interstitial H near the interface of pseudomorphic In0.5Ga0.5P on GaAs(001), 4.2 Å into the GaAs from interface 1, bonded to 1 As + 1 Ga at charge +1, bonded to 1 Ga at charge -1 by hybrid DFT (HSE06) (remark: one site in one model; this method missed its lab check) => isotropic As-75 hyperfine coupling of the atom with the most spin (charge state 0) 324.1 MHz
near-interface V_C at the polar faces of 4H-SiC under nitrided SiO2, 5.8 Å into the 4H-SiC from interface 2, the C face, (000-1), of 4H-SiC against nitrided SiO2, at a site bonded to 4 Si by DFT (r2SCAN) (remark: one site in one model; shallow levels aren't counted) => stable charge with the Fermi level at the VBM of 4H-SiC 2 e, stable charge with the Fermi level at the CBM of 4H-SiC -2 e
dissociation of adsorbed SiF3I into adsorbed SiF3 and adsorbed I on the Si-terminated (021) surface of ZrSi2 (c < a < b setting) by RPBE//rev-vdW-DF2 (remark: the saddle is mainly another motion than the bond's breaking; the reactant is unbound in this method, so this means little) => activation barrier from the adsorbed reactant 0.25 eV
α-cristobalite SiO2(101) surface with 4.9 single silanol groups per nm², band of the Si-O stretch of OH bonded to Ga and Si (one mode per cell) at the reacting site after the step O-SiMe3* + GaMe3 → O-GaMe2* + SiMe4 (earlier: SiMe3(NMe2) binds at O-H and loses NMe2 as HNMe2), 1.6 nm² per periodic cell by DFT-PBEsol (remark: the product may have lower forms) => mean length of the stretching bonds 1.670 Å
interstitial O near the interface of SiO2 on the polar faces of GaN, 0.8 Å into the amorphous SiO2 from interface 1, the Ga face, (0001), of GaN against SiO2, bonded to 2 Ga + 1 Si at charge +1, bonded to 1 Ga + 1 Si at charge -2 by hybrid DFT (HSE06) (remark: one site in one model; the defect moves or rebonds away from this site; this method missed its lab check) => transition level above valence band of GaN (+1/0) 0.44 eV, transition level below conduction band of GaN (+1/0) 2.77 eV, transition level above valence band of amorphous SiO2 (+1/0) 1.48 eV, transition level below conduction band of amorphous SiO2 (+1/0) 5.99 eV, transition level above valence band of GaN (0/-2) 2.06 eV, transition level below conduction band of GaN (0/-2) 1.15 eV
zinc-blende GaAs, Si(As)–Si(As) center, charge -1, spin 1/2, about C2v symmetry, nucleus: As with 4 Ga at 2.45 to 2.46 Å, 4.01 Å from the atom with the most spin, mean of 2 alike by hybrid DFT (HSE06) (remark: probably depends on the cell's size; rough, as it's sensitive to the k-mesh; the isotropic part lacks core polarization; in a test radical the isotropic part was over 25% off the all-electron value) => isotropic ⁷⁵As hyperfine coupling a -10.6 MHz, axial ⁷⁵As hyperfine coupling b (A∥ = a + 2b) 6.57 MHz
ordered Hf0.5Zr0.5O2 in Pc, La(Hf)–V(O) center, polar orthorhombic phase, Hf and Zr in alternate (001) planes, charge -3, on the O site with 2 Hf at 2.04 to 2.13 Å and 1 Zr at 2.17 Å, atom: Zr with 6 O at 2.07 to 2.58 Å, 2.0 Å from the defect by r2SCAN ΔSCF (remark: such values missed their lab check, which had only other elements) => initial-state part of the Zr 3d shift (relative to the perfect crystal) -1.24 eV
alpha-Al2O3, C(O)–Mg(Al) center, charge -1, spin 1, about C1 symmetry, nucleus: Mg with 5 O at 1.93 to 2.17 Å and 1 C at 2.20 Å, part of the defect, 2.2 Å from the atom with the most spin by DD-PBE0 on HSE06 geometries => quadrupole coupling eQVzz/h of ²⁵Mg 5.32 MHz, net spin on the atom (in its Voronoi cell) 0.058 electrons
In-Ga-Zn oxide (amorphous, 1:1:4 metal atomic ratio), Zn atom (bonded to 4 O; 3.73 Å from the defect) at interstitial H (charge -1; as a hydroxyl; nearest metals Zn at 2.3 Å, Zn at 2.5 Å, Zn at 2.5 Å, Zn at 2.6 Å and Ga at 2.9 Å) by DFT (r2SCAN) (remark: not checked against measurements; a learned potential made the glass; it may ionize in a larger cell; metals trap two of the electrons, and in HSE06 such forms are almost never as stable as charge +1; includes a lasting rearrangement of the glass; without the cell's charged background, about 0.2 eV higher per unit of positive charge; with the core hole its sign may differ) => initial-state Zn 1s binding-energy shift (relative to its element's mean in the defect-free film) -0.14 eV, initial-state Zn 1s binding-energy shift (relative to the same atom without the defect) -0.02 eV
elementary step SiH4* → SiH3* + H* on the Co/Si-terminated CoSi(100) surface precovered by 0.6 iPr-dad nm⁻², 1.56 nm² cell, iPr-dad: 1,4-diisopropyl-1,4-diazabutadiene by optB88-vdW//rev-vdW-DF2 (remark: the same calculation in rev-vdW-DF2 missed its lab check on clean surfaces' barriers; an adsorbed state may be short-lived; the saddle has no imaginary mode on a rigid slab; the saddle is mainly another motion than the bond's breaking) => activation barrier from the adsorbed reactant 0.15 eV
isolated Al adatom on strained Au(111) (in-plane εxx = εyy = −3%) by transition-state theory on r2SCAN+rVV10 (remark: not checked against measurements) => rate per path of hopping in the easiest direction (25 °C) 6.8e+10 s⁻¹, rate per path of hopping in the easiest direction (100 °C) 1.5e+11 s⁻¹
Si-I, Pt(Si)–F(i) center, M_tot = 1 μ_B at q = 0, M_tot = 0 μ_B at q = -1, metastable state at q = -1 by hybrid DFT (HSE06) => transition level above valence band (0/-1) 0.98 eV, transition level below conduction band (0/-1) 0.16 eV
Si0.5Ge0.5(100)-(2×1), with one F on each dimer atom, etch step (*GeF)(*Si)2SiF + F(g) → (*GeF)(*Si)SiF2 + *Si• (F• breaking the Si-Si back bond), at a site where one Si atom starts bonded to F at 1.59, Si at 2.35, Si at 2.36, Ge at 2.47 Å, 1.22 nm² cell by r2SCAN+rVV10 (remark: not checked against measurements; its electronic state is in doubt; one random arrangement of the alloy) => reaction energy (from the separated reactants to the product) -3.65 eV, reaction energy (from the separated reactants to the product, at the best site found) -3.79 eV
diamond-cubic Ge in Fd-3m, Al(Ge)–S(Ge) center, most stable geometry for each charge state by hybrid DFT (HSE06) => transition level above valence band (+1/0) 0.47 eV, pressure coefficient of the transition level's height above the valence band (+1/0) 17 meV/GPa, pressure coefficient of the transition level's depth below the conduction band (+1/0) 34 meV/GPa
Ti(CH3)Cl3···H pre-reaction complex for gas-phase abstraction leading to Ti(CH2)Cl3 + H2, total electron spin 1/2 by r2SCAN-D4//ωB97X-D3(BJ) (remark: not checked against measurements) => enthalpy at 298 K relative to the separated reactants -1.5 kJ/mol
monoclinic ZrO2 in P21/c, N on O's site next to Ti on Zr's site, in its lowest form at each charge by hybrid DFT (HSE06) (remark: not checked against measurements) => change in formation energy at a hydrostatic volume change of -1.5% (charge +3, Fermi level at the valence band top) -4 meV, change in formation energy at a hydrostatic volume change of +1.5% (charge +3, Fermi level at the valence band top) -38 meV, change in formation energy at -2% biaxial strain in the (001) plane (charge +3, Fermi level at the valence band top) -319 meV, change in formation energy at +2% biaxial strain in the (001) plane (charge +3, Fermi level at the valence band top) 35 meV, change in formation energy at -1% strain under uniaxial stress along [100] (charge +3, Fermi level at the valence band top) -42 meV, change in formation energy at +1% strain under uniaxial stress along [100] (charge +3, Fermi level at the valence band top) 34 meV